SrH4P2O6 (space group P-1) / HSE06+D3 / calculated E_g^dir 8.56 eV / density 2.83 g/cm^3 / E_hull (compound itself excluded from the hull) 11 meV per atom
TiV3O9 (space group Cc, No. 9) / HSE06 / calculated E_g^dir 1.83 eV / density 2.83 g/cm^3 / E_hull (compound itself excluded from the hull) 39 meV per atom
Na3YBr6 (space group P21/c) / HSE06 / calculated E_g^dir 5.54 eV
Mg4HgS5 (space group R3m, No. 160) / HSE06 / calculated E_g^dir 2.28 eV / calculated band gap with SOC 2.27 eV